Relaxed structures from a DFT study of As on Al's site at the As core of the perfect 60° dislocation in AlAs (F-43m)

They can include metastable forms and reference structures, such as a clean host or a free molecule. Learned potentials proposed many of the starting structures, and made any amorphous part.

The defect in the dipole's cell (Al287As289, charge +1, net moment 1 μB), relaxed in r2SCAN:
576
Lattice="18.933 -19.7561 -0.9002 22.6942 19.7561 0.4501 0 0 16.0645" pbc="T T T"
As 24.823 -0.434 -0.273
As 23.025 -3.706 -0.022
Al 18.333 -2.872 -0.035
Al 25.335 -2.867 -0.018
As 20.888 -6.992 0.141
Al 23.197 -6.17 0.115
As 16.085 -3.749 0.06
As 30.359 -3.428 0.145
As 20.663 -16.873 0.211
Al 23.033 -16.034 0.208
As 23.204 -13.566 0.229
Al 25.563 -12.77 0.239
As 25.623 -10.278 0.21
Al 20.945 -9.456 0.209
Al 27.966 -9.443 0.244
As 27.976 -6.921 0.173
Al 16.278 -6.195 0.212
Al 30.314 -5.995 0.234
Al 16.137 -16.058 0.27
As 16.293 -13.602 0.328
Al 18.596 -12.752 0.262
As 18.639 -10.292 0.26
Al 14.077 -9.503 0.386
As 14.018 -7.068 0.391
As 11.672 -3.03 0.43
Al 32.901 -2.765 0.446
As 11.077 -0.603 0.363
As 11.786 -10.307 0.513
Al 9.507 -6.395 0.616
As 40.475 -0.439 0.613
Al 35.969 0.432 0.646
As 7.17 -7.03 0.731
As 33.577 -0.366 0.706
As 9.452 -3.968 0.753
As 36.523 2.852 0.785
Al 5.161 -2.837 0.889
Al 34.492 7.034 0.902
Al 32.189 3.945 0.952
As 32.172 6.346 1.006
As 5.715 -0.419 1.088
Al 1.212 0.449 1.056
Al 8.123 0.364 1.097
As 8.842 2.764 1.135
As 29.926 3.116 1.066
Al 29.86 10.298 1.108
As 11.33 6.011 1.228
Al 27.588 7.09 1.176
As 13.676 9.453 1.237
As 27.557 9.517 1.201
Al 11.353 3.47 1.257
As 25.335 6.193 1.295
Al 13.665 6.933 1.294
As 20.686 9.447 1.327
Al 16.023 10.274 1.305
Al 22.993 10.29 1.298
As 23.052 12.749 1.33
As 16.092 12.762 1.308
Al 18.452 13.566 1.35
Al 25.357 13.61 1.288
As 16.249 2.84 1.425
Al 25.462 3.746 1.354
As 18.412 6.151 1.364
Al 20.723 6.984 1.355
As 18.658 16.031 1.411
As 25.539 16.065 1.373
Al 21.033 16.883 1.417
As 14.408 -0.523 1.53
As 23.22 2.861 1.454
Al 18.562 3.686 1.45
Al 16.665 0.393 1.623
As 21.36 -0.438 1.709
As 28.266 -0.368 1.722
Al 23.624 0.423 1.695
As 19.517 -3.714 1.993
As 26.624 -3.655 2.032
Al 14.931 -2.899 2.043
Al 21.8 -2.876 1.955
Al 30.255 0.918 1.999
As 24.406 -6.976 2.137
Al 19.713 -6.17 2.141
Al 28.968 -2.765 2.085
Al 19.549 -16.036 2.228
Al 22.055 -12.741 2.238
As 22.111 -10.272 2.219
Al 24.441 -9.455 2.209
As 17.43 -7.015 2.22
Al 26.734 -6.137 2.159
As 17.22 -16.906 2.266
As 19.727 -13.576 2.264
Al 15.196 -12.749 2.349
As 29.127 -10.324 2.269
Al 17.499 -9.467 2.273
As 31.486 -6.891 2.269
As 15.212 -10.309 2.38
Al 12.866 -6.312 2.419
Al 33.868 -6.139 2.411
Al 10.634 -9.548 2.543
As 12.762 -3.869 2.52
As 34.035 -3.657 2.461
Al 36.472 -2.87 2.523
As 10.604 -7.137 2.618
As 37.025 -0.445 2.644
Al 39.399 0.42 2.63
Al 6.061 -6.214 2.766
Al 8.45 -3.06 2.846
Al 32.656 0.694 2.753
Al 35.52 3.78 2.812
As 6.15 -3.778 2.864
As 33.227 3.063 2.932
As 35.595 6.208 2.891
Al 31.033 7.106 3.034
As 9.008 -0.697 3.111
As 2.288 -0.408 3.06
Al 4.659 0.453 3.1
As 5.237 2.878 3.115
Al 7.668 3.638 3.143
Al 28.777 3.907 3.102
As 30.999 9.517 3.097
As 7.786 6.126 3.154
As 28.742 6.317 3.166
Al 10.161 6.905 3.219
Al 12.512 10.333 3.227
Al 26.418 10.318 3.225
As 12.666 2.739 3.291
As 14.887 6.133 3.323
Al 24.178 7.011 3.308
As 17.197 9.446 3.321
As 24.133 9.463 3.297
Al 19.528 10.27 3.336
As 26.452 12.758 3.278
Al 21.927 13.579 3.347
As 26.61 2.906 3.365
Al 14.996 3.649 3.396
Al 22.051 3.704 3.45
As 21.894 6.161 3.366
Al 17.22 6.97 3.361
As 19.597 12.737 3.354
As 22.133 16.039 3.415
Al 24.468 16.917 3.395
Al 13.146 0.282 3.452
As 19.769 2.859 3.48
As 17.882 -0.44 3.676
As 24.823 -0.433 3.743
Al 20.156 0.414 3.679
Al 27.049 0.493 3.685
As 23.024 -3.706 3.992
Al 18.329 -2.872 3.976
Al 25.334 -2.867 3.997
Al 23.197 -6.17 4.13
As 16.079 -3.75 4.074
As 20.663 -16.874 4.228
Al 23.034 -16.034 4.226
As 23.205 -13.566 4.245
As 25.624 -10.278 4.226
Al 20.945 -9.455 4.225
As 20.887 -6.992 4.157
As 27.977 -6.921 4.189
Al 16.277 -6.196 4.227
As 30.36 -3.428 4.161
Al 16.137 -16.058 4.286
As 16.293 -13.602 4.343
Al 18.596 -12.751 4.278
Al 25.564 -12.77 4.256
As 18.64 -10.292 4.276
Al 27.967 -9.442 4.26
Al 30.314 -5.995 4.25
Al 14.076 -9.501 4.402
As 14.02 -7.068 4.414
As 11.115 -0.6 4.371
As 11.785 -10.305 4.531
Al 11.587 -2.974 4.504
Al 32.901 -2.764 4.462
As 40.475 -0.44 4.629
Al 9.457 -6.378 4.652
As 33.576 -0.365 4.722
Al 35.969 0.431 4.663
As 7.141 -7.061 4.752
As 9.438 -3.992 4.794
As 36.523 2.851 4.801
Al 5.169 -2.838 4.905
Al 34.491 7.036 4.919
Al 32.189 3.946 4.967
As 32.172 6.347 5.022
As 5.738 -0.423 5.103
Al 1.213 0.448 5.074
Al 8.168 0.358 5.113
As 29.926 3.117 5.082
Al 29.846 10.281 5.128
As 8.851 2.767 5.152
As 11.332 6.014 5.244
Al 27.583 7.081 5.192
As 27.545 9.504 5.218
Al 11.358 3.471 5.268
As 25.33 6.188 5.312
Al 13.665 6.937 5.311
As 20.687 9.449 5.343
As 13.677 9.456 5.253
Al 16.025 10.276 5.322
Al 22.994 10.291 5.314
As 23.053 12.75 5.345
As 16.093 12.763 5.324
Al 25.358 13.61 5.303
As 16.252 2.847 5.44
Al 25.46 3.742 5.371
As 18.415 6.155 5.38
Al 20.725 6.986 5.371
Al 18.453 13.567 5.366
As 18.658 16.032 5.427
As 25.543 16.064 5.385
Al 21.034 16.882 5.433
As 14.418 -0.519 5.545
As 23.218 2.859 5.47
Al 18.564 3.69 5.467
Al 16.665 0.399 5.642
As 21.358 -0.438 5.725
As 28.266 -0.368 5.738
Al 23.623 0.422 5.711
As 19.516 -3.713 6.006
As 26.624 -3.655 6.048
Al 21.799 -2.877 5.969
Al 30.254 0.919 6.014
Al 14.922 -2.907 6.069
Al 28.969 -2.765 6.101
Al 19.55 -16.037 6.243
As 22.112 -10.273 6.235
Al 24.441 -9.454 6.225
As 17.429 -7.014 6.236
As 24.407 -6.976 6.153
Al 19.711 -6.169 6.157
Al 26.734 -6.136 6.175
As 17.22 -16.908 6.281
As 19.728 -13.577 6.279
Al 22.055 -12.741 6.254
As 29.127 -10.323 6.285
Al 17.498 -9.465 6.289
As 31.486 -6.89 6.286
Al 15.196 -12.749 6.364
As 15.212 -10.309 6.395
Al 12.865 -6.273 6.434
Al 33.869 -6.139 6.428
As 12.75 -3.852 6.434
As 34.036 -3.657 6.478
Al 36.474 -2.87 6.54
Al 10.633 -9.539 6.56
As 10.606 -7.134 6.627
Al 39.4 0.418 6.646
As 37.026 -0.445 6.66
Al 6.049 -6.215 6.784
Al 8.429 -3.093 6.838
Al 32.655 0.695 6.769
Al 35.52 3.78 6.827
As 6.124 -3.781 6.894
As 33.227 3.063 6.948
As 35.594 6.208 6.907
As 9.01 -0.724 7.127
As 2.294 -0.409 7.075
Al 4.67 0.446 7.109
As 5.24 2.874 7.13
Al 28.777 3.906 7.118
Al 31.033 7.105 7.052
As 30.999 9.514 7.114
Al 7.671 3.637 7.156
As 7.788 6.126 7.17
As 28.741 6.315 7.182
Al 10.162 6.907 7.234
Al 12.512 10.334 7.244
Al 26.413 10.315 7.242
As 12.665 2.737 7.304
As 14.887 6.133 7.338
Al 24.176 7.01 7.325
As 17.198 9.447 7.337
As 24.129 9.46 7.314
As 26.442 12.753 7.297
As 26.609 2.905 7.381
Al 14.994 3.648 7.41
As 21.893 6.161 7.382
Al 17.219 6.97 7.377
Al 19.528 10.271 7.352
As 19.598 12.738 7.37
Al 21.928 13.579 7.363
As 22.136 16.039 7.43
Al 24.472 16.916 7.409
Al 13.131 0.277 7.452
As 19.77 2.861 7.497
Al 22.051 3.705 7.466
As 17.885 -0.438 7.693
Al 20.157 0.416 7.696
Al 27.048 0.493 7.701
As 24.823 -0.434 7.759
As 23.026 -3.706 8.006
Al 18.338 -2.87 7.995
Al 25.335 -2.867 8.012
Al 23.197 -6.17 8.146
As 16.098 -3.747 8.089
As 20.664 -16.875 8.244
Al 23.035 -16.036 8.239
As 25.623 -10.278 8.243
Al 20.946 -9.455 8.24
As 20.889 -6.992 8.171
As 27.976 -6.921 8.206
Al 16.274 -6.191 8.243
As 30.359 -3.428 8.177
Al 16.137 -16.06 8.3
As 23.205 -13.567 8.261
Al 18.597 -12.752 8.293
Al 25.564 -12.77 8.271
As 18.641 -10.293 8.29
Al 27.967 -9.443 8.277
Al 30.314 -5.995 8.267
As 16.295 -13.605 8.356
Al 14.075 -9.497 8.415
As 14.017 -7.068 8.419
Al 11.622 -3.006 8.446
As 11.119 -0.629 8.385
As 11.785 -10.306 8.545
Al 32.901 -2.765 8.478
As 40.477 -0.44 8.646
Al 9.459 -6.376 8.658
As 33.576 -0.365 8.738
Al 35.969 0.431 8.678
As 7.142 -7.062 8.765
As 9.452 -3.991 8.792
As 36.523 2.851 8.816
Al 5.155 -2.838 8.925
Al 34.491 7.036 8.934
Al 32.189 3.944 8.984
As 32.172 6.345 9.038
As 5.741 -0.426 9.119
Al 1.216 0.446 9.088
Al 8.176 0.351 9.117
As 29.926 3.115 9.098
Al 29.845 10.281 9.142
As 8.852 2.763 9.165
Al 27.582 7.08 9.208
As 27.544 9.503 9.234
Al 11.356 3.469 9.28
As 11.332 6.013 9.26
As 25.329 6.187 9.328
Al 13.665 6.936 9.326
As 13.677 9.456 9.27
Al 16.025 10.276 9.338
Al 22.991 10.29 9.331
As 16.094 12.763 9.341
Al 25.353 13.609 9.321
Al 25.46 3.741 9.387
As 18.414 6.154 9.396
Al 20.724 6.985 9.387
As 20.685 9.447 9.359
As 23.049 12.748 9.363
Al 18.454 13.567 9.382
As 18.661 16.032 9.444
As 25.533 16.063 9.407
Al 21.038 16.882 9.45
As 16.251 2.846 9.455
As 23.218 2.859 9.487
Al 18.562 3.689 9.483
As 14.415 -0.523 9.555
As 21.359 -0.438 9.742
Al 16.661 0.396 9.656
Al 23.623 0.422 9.728
As 28.266 -0.368 9.754
As 19.528 -3.714 10.021
Al 21.807 -2.876 9.986
Al 30.254 0.917 10.03
As 26.623 -3.655 10.064
Al 14.927 -2.909 10.073
Al 28.968 -2.766 10.117
Al 24.44 -9.454 10.241
As 17.433 -7.017 10.247
As 24.405 -6.976 10.169
Al 19.714 -6.17 10.172
Al 26.733 -6.137 10.192
As 17.219 -16.906 10.298
Al 19.549 -16.036 10.258
As 19.727 -13.576 10.295
Al 22.054 -12.74 10.269
As 22.11 -10.272 10.251
As 29.127 -10.326 10.302
Al 17.5 -9.468 10.303
As 31.486 -6.891 10.302
Al 15.197 -12.755 10.377
As 15.216 -10.318 10.401
Al 12.868 -6.278 10.441
Al 33.869 -6.139 10.444
As 12.753 -3.859 10.414
As 34.036 -3.657 10.493
Al 10.634 -9.541 10.574
As 10.607 -7.135 10.636
Al 36.473 -2.87 10.555
As 37.025 -0.445 10.676
Al 39.399 0.419 10.661
Al 6.05 -6.216 10.793
Al 8.437 -3.097 10.828
Al 32.655 0.694 10.785
Al 35.52 3.778 10.843
As 6.13 -3.781 10.907
As 35.595 6.206 10.922
As 33.227 3.062 10.964
As 9.012 -0.726 11.14
As 2.293 -0.409 11.092
Al 4.668 0.446 11.119
As 5.239 2.874 11.146
Al 28.777 3.905 11.134
Al 31.033 7.104 11.067
As 31 9.513 11.128
Al 7.67 3.636 11.166
As 7.787 6.125 11.185
As 28.741 6.314 11.198
As 12.663 2.734 11.319
Al 10.162 6.903 11.25
Al 24.176 7.009 11.341
As 24.129 9.46 11.331
Al 12.512 10.332 11.26
Al 26.413 10.314 11.257
As 26.443 12.753 11.313
As 26.609 2.905 11.397
Al 14.992 3.645 11.425
As 14.886 6.13 11.355
As 21.892 6.16 11.399
Al 17.218 6.968 11.393
As 17.197 9.445 11.354
Al 19.527 10.27 11.369
As 19.597 12.737 11.388
Al 21.927 13.579 11.382
Al 24.472 16.916 11.432
Al 13.126 0.273 11.456
As 19.768 2.86 11.513
Al 22.049 3.704 11.483
As 22.136 16.038 11.451
As 17.884 -0.442 11.707
Al 20.155 0.414 11.712
Al 27.048 0.492 11.718
As 24.823 -0.434 11.775
As 23.025 -3.706 12.026
Al 18.348 -2.872 12.006
Al 25.335 -2.867 12.03
As 16.11 -3.754 12.09
As 20.887 -6.992 12.189
As 27.976 -6.921 12.222
Al 23.197 -6.17 12.163
As 30.359 -3.428 12.193
As 20.663 -16.874 12.259
Al 16.136 -16.058 12.318
Al 23.033 -16.034 12.253
As 23.204 -13.566 12.276
Al 18.596 -12.751 12.31
Al 25.563 -12.77 12.286
As 18.639 -10.291 12.308
As 25.623 -10.278 12.258
Al 20.945 -9.455 12.257
Al 27.966 -9.443 12.292
Al 16.282 -6.198 12.255
Al 30.313 -5.995 12.282
As 16.293 -13.602 12.376
Al 14.082 -9.517 12.423
As 14.031 -7.091 12.414
Al 11.614 -3.003 12.401
As 11.119 -0.629 12.407
Al 32.901 -2.765 12.494
As 11.787 -10.311 12.558
Al 9.46 -6.381 12.662
As 40.475 -0.439 12.661
Al 35.969 0.432 12.695
As 7.144 -7.062 12.777
As 9.457 -3.993 12.792
As 33.576 -0.366 12.754
As 36.523 2.851 12.833
Al 5.171 -2.842 12.942
Al 34.491 7.033 12.949
Al 32.189 3.944 13
As 5.735 -0.424 13.136
Al 1.213 0.449 13.102
Al 8.159 0.359 13.114
As 29.926 3.116 13.115
As 32.171 6.345 13.055
As 8.846 2.764 13.18
Al 27.583 7.08 13.223
As 27.545 9.504 13.249
Al 29.846 10.28 13.155
Al 11.352 3.459 13.294
As 11.332 6.005 13.278
As 25.33 6.187 13.344
Al 13.663 6.931 13.342
As 13.676 9.452 13.286
Al 22.993 10.29 13.347
Al 25.357 13.609 13.338
Al 25.46 3.741 13.403
As 18.412 6.151 13.412
Al 20.723 6.983 13.404
As 20.685 9.446 13.376
Al 16.023 10.274 13.354
As 23.053 12.749 13.38
As 16.092 12.761 13.357
Al 18.452 13.566 13.399
As 25.545 16.064 13.427
As 16.246 2.839 13.471
As 23.218 2.858 13.503
Al 18.559 3.685 13.499
As 18.658 16.031 13.46
Al 21.033 16.882 13.466
As 14.414 -0.538 13.565
Al 16.662 0.391 13.672
Al 23.623 0.422 13.744
As 21.359 -0.439 13.757
As 28.266 -0.368 13.771
As 19.519 -3.714 14.044
Al 21.801 -2.877 14.006
Al 30.254 0.918 14.047
As 26.624 -3.655 14.081
Al 14.958 -2.916 14.077
Al 28.968 -2.766 14.134
As 24.406 -6.976 14.186
Al 19.712 -6.169 14.19
Al 26.734 -6.137 14.208
As 17.219 -16.906 14.314
Al 19.549 -16.036 14.275
As 19.727 -13.576 14.311
Al 22.054 -12.741 14.285
As 22.11 -10.272 14.267
As 29.126 -10.326 14.317
Al 17.498 -9.466 14.322
Al 24.44 -9.455 14.257
As 17.429 -7.014 14.269
As 31.485 -6.891 14.318
As 12.796 -3.935 14.298
Al 15.196 -12.75 14.398
As 15.211 -10.31 14.427
Al 12.882 -6.342 14.439
Al 33.868 -6.14 14.46
As 34.035 -3.657 14.51
Al 10.634 -9.554 14.587
As 10.61 -7.146 14.64
Al 36.472 -2.87 14.572
As 37.025 -0.445 14.692
Al 39.399 0.42 14.678
Al 6.06 -6.215 14.806
Al 8.457 -3.076 14.809
Al 32.655 0.694 14.802
As 6.155 -3.779 14.933
Al 35.52 3.779 14.86
As 35.595 6.207 14.939
As 33.227 3.063 14.981
As 2.288 -0.408 15.106
Al 4.659 0.454 15.133
Al 31.032 7.104 15.084
As 30.998 9.514 15.143
As 8.981 -0.703 15.162
As 5.237 2.878 15.161
Al 7.667 3.637 15.184
Al 28.777 3.906 15.151
As 7.786 6.125 15.201
As 28.741 6.315 15.215
As 12.647 2.708 15.345
Al 10.16 6.904 15.265
As 24.133 9.462 15.347
Al 12.511 10.332 15.275
Al 26.418 10.317 15.273
As 26.452 12.757 15.331
As 26.609 2.906 15.413
Al 14.987 3.631 15.445
As 14.88 6.118 15.371
As 21.894 6.16 15.415
Al 17.214 6.962 15.409
Al 24.178 7.011 15.357
As 17.194 9.441 15.369
Al 19.526 10.267 15.384
As 19.596 12.735 15.403
Al 21.926 13.578 15.397
Al 24.468 16.917 15.444
Al 13.157 0.253 15.482
As 19.769 2.859 15.528
Al 22.05 3.704 15.498
As 22.133 16.038 15.465
As 17.884 -0.442 15.723
Al 20.157 0.414 15.727
Al 27.048 0.493 15.734
